First-principles data

formula  case  method  remark  E_rel of the parent crystal (reference: bulk monoclinic P21/c) [meV per cation]
a free-standing (001) film of 6 cation layers cut from tetragonal (P42/nmc) Hf0.5Zr0.5O2  indexed on a 3.6 × 3.6 × 5.2 Å cell, Hf and Zr in alternate planes, with 1 HF taken up on each face per 26 Å² cell  PBEsol on r2SCAN+rVV10 geometries  not checked against measurements  106.7
nonpolar o-phase (Pbcn) ZrO2 (011) film with 8 layers of metal ions and vacuum on both sides  Miller indices referred to a 5.0 × 5.6 × 5.2 Å cell, 3 H2O adsorbed per 38 Å² surface cell on each side  r2SCAN+rVV10  not checked against measurements  142.5
Pca2_1 HfO2 (001) slab in vacuum (6 cation layers)  polar c axis, 2 O replaced by 2 F apiece on each surface per 26 Å² cell, faces labeled by the as-cut polarization  r2SCAN on r2SCAN+rVV10 geometries  not checked against measurements  61.7